Formula  Space group  System  Method  Remark  Result
HfO4Zr  No. 7  Au at the Hf position (Au_{Hf}), polar orthorhombic, layer-by-layer Hf/Zr ordering on (001), defect charge -3  r²SCAN  such values missed their lab check, which had only other elements  initial-state Hf 4f core-level binding energy shift relative to the pristine crystal for an atom 3.8 Å from the defect center -0.67 eV; initial-state Zr 3d core-level binding energy shift relative to the pristine crystal for an atom 3.9 Å from the defect center -0.60 eV
monoclinic HfO2  No. 14  Ni interstitial (Ni_{i}), net charge +2 e  r²SCAN  such values missed their lab check, which had only other elements; the frozen core may make Hf's shifts 10 to 20% too large  ΔEB(Hf 4f) relative to the perfect crystal (initial state, mean of 2 atoms 2.5 Å from the defect centre) 0.47 eV; ΔEB(Hf 4f) relative to the perfect crystal (initial state, mean of 2 atoms 3.0 Å from the defect centre) 0.63 eV; ΔEB(Hf 4f) relative to the perfect crystal (initial state, mean of 2 atoms 3.3 Å from the defect centre) 0.46 eV
zircon-type HfO4Si  -  Sn at the Hf position (Sn_{Hf}), net charge 0 e  r²SCAN  such values missed their lab check, which had only other elements  initial-state Hf 4f core-level binding energy shift relative to the pristine crystal for an atom 3.6 Å from the defect center -0.04 eV